compound & symmetry & functional & remark & formation energy [eV/atom] \\
\hline
Ga2Al4N3As3 & P3m1 & HSE06 & doubtful: it includes the strain energy of another functional's geometry & -0.5 \\
Pd$_{3}$In$_{2}$Sn$_{3}$ & No. 166 & WC & - & -0.2 \\
Ti$_{2}$CrRh & No. 123 & RPA@r2SCAN & doubtful: it includes the strain energy of another functional's geometry & -0.5 \\
RuCu$_{2}$Al$_{3}$ & No. 164 & PBEsol & - & -0.4 \\